Calculated properties

DFT-PBEsol run on tetragonal Hf₂Nb₂In [I4/mmm], point defect Mg_In, 1 in 5 finished: substitution energy = 0.7 eV
PET-MAD-S 1.6 (machine-learned potential) run on body-centered cubic V, point defect Ag_V, 1 in 54 finished: substitution energy = 0.8 eV
DFT (LDA) run on orthorhombic BaYAgTe₃ [Cmcm], point defect Bi_Te (3-fold site), 1 in 18 (remark: doubtful: it includes the strain energy of another functional's geometry) finished: substitution energy = 1.9 eV
DFT-HSE06 run on stannite Cu₂CdSiTe₄ [I-42m], point defect Ag_Cu, 1 in 8 (remark: doubtful: it includes the strain energy of another functional's geometry) finished: substitution energy = 0.2 eV
DFT-HSE06 run on hexagonal Hg₃AsS₄Br [P6₃mc], point defect Bi_Hg, 1 in 12 (remark: doubtful: it includes the strain energy of another functional's geometry) finished: substitution energy = 1.6 eV
SevenNet-l3i5 (machine-learned potential) run on α-Ge₃N₄, point defect B_Ge (site 2 of 2), 1 in 12 finished: substitution energy = 0.4 eV
DFT-r2SCAN run on monoclinic Pd₃Au₈ [C2/m], point defect Cd_Au (site 3 of 4), 1 in 24 finished: substitution energy = -0.8 eV
mBEEF run on monoclinic InGa₃P₃Sb [Pm], point defect Pb_In, 1 in 4 (remark: doubtful: it includes the strain energy of another functional's geometry) finished: substitution energy = 1.5 eV
DFT-PBEsol run on C15 TiCo₂ [Fd-3m], point defect Cu_Co, 1 in 16 finished: substitution energy = 0.6 eV
PET-OMAD-S (machine-learned potential) run on A15 Ti₃Pt, substitutional vanadium impurity at the Pt site, 1 in 8 finished: substitution energy = 3.0 eV
DFT-HSE06 run on orthorhombic BaSr₂Pd [Cmcm], point defect Na_Sr, 1 in 12 finished: substitution energy = 0.3 eV
DFT-r2SCAN run on Hf4ZnGeC2 [P-6m2], Sc substituting for Hf (site 2 of 2), 1 in 16 finished: substitution energy = 0.2 eV
DFT-PBEsol run on monoclinic GaAl₅As₄Sb₂ [P2], point defect Mg_Al (site 1 of 3), 1 in 10 finished: substitution energy = 0.5 eV
DFT-HSE06 run on MAX-phase Ti₂AlN, point defect Si_Al, 1 in 8 (remark: doubtful: it includes the strain energy of another functional's geometry) finished: substitution energy = -0.1 eV
DFT-PBEsol run on rocksalt MgO, point defect Na_Mg, 1 in 16 finished: substitution energy = 4.6 eV
optB88-vdW run on eitelite Na₂MgC₂O₆, point defect Ga_C, 1 in 8 (remark: doubtful: it includes the strain energy of another functional's geometry) finished: substitution energy = 2.8 eV